First-principles data

| crystal | space group | method | remark | result |
|---|---|---|---|---|
| orthorhombic intermetallic RuCoPtNi | Pmmm, orthorhombic | PBE | - | mean atomic volume 13.0 A^3/atom |
| cubic Ga$_{3}$Te (gallium telluride) | Fm-3m, cubic | r2SCAN | doubtful | mean magnitude of the group velocity on the Fermi surface 9.103 10⁵ m/s |